Compound  Space group  Case  Method  Highest principal lattice thermal conductivity (LTC) at 500 K from an r2SCAN phonon BTE calculation [W/mK]  Isotropic average of the lattice thermal conductivity tensor at 500 K without isotopic disorder (phonon Boltzmann equation, r2SCAN meta-GGA) [W/mK]  4-phonon to total scattering rate ratio for heat-carrying modes (phonon BTE, r2SCAN, 500 K) [%]  Phonon mean free path at 50% cumulative lattice thermal conductivity at 500 K (BTE, r2SCAN) [nm]  κ$_{ph}$,a (500 K, r2SCAN BTE) [W/mK]  Lattice thermal conductivity along the b axis at 500 K (BTE, r2SCAN) [W/mK]
magnesium platinum oxide MgPtO$_{3}$  R3c, rhombohedral  temperature: 500, grain: 100  DFT-r2SCAN  23.10  20.32  4.8  62.6  18.65  18.65